First-principles data

| Crystal | Space group | System | Theory | Result |
|---|---|---|---|---|
| beta-GaS | P6_3/mmc, #194 | atomically thin sheet, 1L | PET-OMAD-S+D3(BJ) (machine-learned potential) | cleavage energy Ecl 0.44 J/m^2 |
| Na3BP2 | P21/c | Se substituting for P (site 2 of 2), 1 in 8 | PET-OMat-S (machine-learned potential) | substitutional energy -0.07 eV |